Computed values

| crystal | symmetry | case | method | remark | result |
|---|---|---|---|---|---|
| adsorbate-free rutile-type GeO₂(110) | - | ordered monolayer of the carboxylic acid C19H38O2 (R-COOH → RCOO* + H*, R = octadecyl, H* on a surface anion), 3.74 molecules/nm², 2 per cell | BEEF-vdW on rev-vdW-DF2 geometries | this kind of calculation missed its lab check; sensitive to the slab's thickness; such changes were mostly too negative | change in work function after coating, taken as the vacuum-level step with band bending neglected -2.41 eV |
| a single Co adatom on Co(0001) with Pt in a quarter of its top layer | - | - | transition-state theory on RPBE | not checked against measurements; the added element's arrangement is assumed | site-to-site jump frequency per path along the easiest direction at 25 °C 21000 s⁻¹; site-to-site jump frequency per path along the easiest direction at 100 °C 880000 s⁻¹; site-to-site jump frequency per path along the easiest direction at 250 °C 6.1e+07 s⁻¹; site-to-site jump frequency per path along the easiest direction at 400 °C 6.3e+08 s⁻¹ |
| reaction Ni(PF3)* → Ni* + PF3* on Ni-terminated δ-Ni2Si(100) (axes b < a < c) precovered with 15.3 Si per nm² | - | periodic surface cell of 1.05 square nanometres | rev-vdW-DF2 | this method missed its lab check on clean surfaces' barriers | intrinsic activation energy of the surface step, from the adsorbed reactant 1.07 eV; reverse activation energy relative to the separately adsorbed products 0.28 eV |
| adsorbate-free AlSb(110) | - | reaction AsH3(g) → AsH2* + H* (dissociative adsorption; AsH2 goes to the Al atom and H to the Sb atom) at two bonded surface atoms (bare Al and bare Sb), 1.61 nm² simulation cell | r2SCAN+rVV10 | - | difference in zero-point energy between the transition state and the adsorbed state -0.09 eV; ΔE_ZPE of the TS with respect to the separated reactants -0.03 eV; zero-point vibrational energy (ZPVE) correction to the adsorption energy of the reactant before it reacts 0.06 eV; ZPE(product) − ZPE(separated reactants) 0.00 eV |
| alpha-Al₂O₃ | R3̄c | vacancy–Y defect pair (Vac_{O}–Y_{Al}), total spin moment of 0 μB in the +2 charge state and 1 μB in the +1 charge state, with a metastable structure in the +2 charge state | DD-r2SCAN | - | (2+/+) charge transition level above the VBM 4.29 eV; (2+/+) charge transition level below the CBM 5.85 eV |
| a-SiO₂ with F (reconstructed) | - | one impact of a neutral 25 eV Ar atom, incident along the normal, aimed at a point 0.1 Å from the highest atom, which is F, on a line that passes 0.10 Å from F 0.8 Å above the top and 1.02 Å from Si 0.4 Å below the top, slab at 0 K, depths below the host's highest atom, negative above it | r2SCAN molecular dynamics | the total energy wasn't well conserved; one trajectory, not a mean; a learned potential made the glass | rise in potential energy 109.3 fs into the simulation 12.73 eV; rise in potential energy 309.9 fs into the simulation 10.27 eV; rise in potential energy 513.9 fs into the simulation 8.19 eV; rise in potential energy 708.9 fs into the simulation 6.43 eV; rise in potential energy 945.9 fs into the simulation 5.09 eV |
| bare In0.5Ga0.5As(110) | - | etch step (*As)2(*AsBr)GaBr → the surface without it + GaBr(g) (GaBr leaving; once the site has reacted with 1 Br2), 1.46 nm² cell | HSE06-D3(BJ)//r2SCAN+rVV10 | not checked against measurements; the alloy is an ordered stand-in | energy of reaction with the products at infinite separation 3.25 eV |
| bare Si(100), with buckled dimers (p(2×2)) | - | C atom (bonded to 3 H and Pt; C-Pt 2.05 Å) of intact adsorbed Pt(MeCp)Me3, coverage 0.85 per nm² | r2SCAN+rVV10 | partly dissociated, with a bond stretched by over 18%; at best metastable, as a reacted form is lower | shortest C–H bond length 1.09 angstrom; longest C–H bond length 1.10 angstrom; z coordinate relative to the highest non-hydrogen atom of the slab without adsorbate 1.4 angstrom |
| single F-for-O substitution in an amorphous oxide with cation composition In:Ga:Zn = 1:4:1 | - | at an O position whose bonds measured 1.82 and 1.83 Å to Ga and 2.02 Å to Zn before the defect was introduced | DFT-r2SCAN | a learned potential made the glass; not checked against measurements; one site in one model; it settled at another place or with other bonds; includes a lasting rearrangement of the glass | Fermi level, counted upwards from the conduction band minimum, at which the ion takes two electrons and parts into a neutral O vacancy and a distant ion (charge +1) 0.43 eV |
| otherwise clean Ge0.875Sn0.125(001)-2×1, strained to the lattice of Ge (−1.9%) | - | reaction Cl* + H* → HCl(g) (recombinative desorption) at neighbouring atoms of two dimers in one row (Ge-Cl and Ge-H), 2.56 nm² cell | rev-vdW-DF2//r2SCAN+rVV10 | r2SCAN+rVV10 missed its lab check on barriers; a state with two lone dangling bonds may have a lower, spin-polarized form; one random arrangement of the alloy; the saddle may be that of another motion | activation energy barrier (Ea) 1.23 eV; overall activation energy, largest rise from any state to a later one, with desorption included 1.47 eV |
| substitutional N on an O site near the amorphous Al₂O₃/amorphous InGa₃Zn₂O₈ interface | - | d = 0.2 Å from interface 1 into a-InGa₃Zn₂O₈, first shell 1 Al / 1 Ga / 1 Zn | HISS | one site in one model; a metastable level in HSE06; the glass itself may hold the carrier; includes a wider rearrangement of the stack; not converged with the cell's size; the same calculation in HSE06 missed its lab check | Et − Ev (+2/+1), a-InGa₃Zn₂O₈ 3.01 eV |
| bare β-Ga₂O₃(010) | - | ordered monolayer of the sulfonic acid C12H26O3S (R-SO3H → RSO3* + H*, R = dodecyl, H* on a surface anion), 4.37 molecules/nm², 3 per cell | rev-vdW-DF2 | this kind of calculation missed its lab check; such changes were mostly too negative | change in work function after coating, taken as the vacuum-level step with band bending neglected -1.25 eV |
| oxidation of the Si–Ge bond in SiGe (modeled by the cluster Si(OH)₃-GeH₃) by H₂O₂ combined with NH₃ in aqueous solution | - | 3 additional explicit water molecules, 1 M preassociated etchant, stepwise oxidation | LC-ωPBE-D3(BJ)/SMD//B3LYP-D4 | this method missed its lab check; the change with temperature is unreliable; ωB97M-V's barriers for Ge and SiGe are far above those from measured etch rates | log10 of the per-bond transition state theory rate in s⁻¹ at 80 °C with 1 M preformed etchant complex -0.9 |
| amorphous In-Zn mixed oxide with a molar In-to-Zn ratio of 1:3 | - | Zn atom (with a share of the trapped electrons; neighbours O at 1.98, 2.01 and 2.08 Å; nearest metal In at 2.68 Å; 1.86 Å from the defect) at an O vacancy holding one H (charge -1; as H on metal; the missing O was bonded to 1 In and 3 Zn; nearest metals Zn at 1.9 Å, Zn at 2.0 Å, Zn at 2.1 Å, In at 2.2 Å and Zn at 3.1 Å) | LAK on r2SCAN geometries | such values missed their lab check; a learned potential made the glass; it may ionize in a larger cell; metals trap two of the electrons, and in HSE06 such forms are almost never as stable as charge +1; the sign means little, as η is near 1 | C_Q(⁶⁷Zn) -18.1 MHz; EFG tensor asymmetry 0.90 |
| 4H-SiC | - | O–Al defect pair (Oᵢ–Al_{Si}), lowest-energy configuration for each charge state | DFT-HSE06 | not checked against measurements | (0/-) charge transition level above the VBM 1.36 eV; ∂(ε(0/-1) − E_VBM)/∂P 5 meV/GPa; rate of change with pressure of EC − ET for the (0/-1) level -3 meV/GPa |
| ordered Hf₀.₅Zr₀.₅O₂ | Pc | W–Sc defect pair (W_{Hf}–Sc_{Hf}), polar orthorhombic phase, Hf and Zr in alternate (001) planes, charge 0, spin 1/2, about C1 symmetry, nucleus: O with 1 W at 1.96 Å, 2 Zr at 2.13 to 2.23 Å and 1 Sc at 2.49 Å, 1.96 Å from the atom with the most spin | DFT-HSE06 | - | ¹⁷O A_iso 2.35 MHz; ¹⁷O dipolar hyperfine coupling T (A∥ = a_iso + 2T) -4.32 MHz; quadrupolar coupling constant χ of oxygen-17 -2.56 MHz; asymmetry parameter of the electric-field-gradient (EFG) tensor 0.87; net spin within the atom's Voronoi cell 0.024 electrons; net p-electron spin within the atom's projector augmented-wave sphere 0.001 electrons |